Computed values

Compound & Space group & System & Functional & Closest O-Co contact [Å] \\
\hline
cubic cobalt & #225 & Mn_Co-O_i pair, 108-site supercell, 3.09 Å apart, sharing 3 host neighbours, O beside 6 Co, parallel moments & r2SCAN meta-GGA & 1.92 \\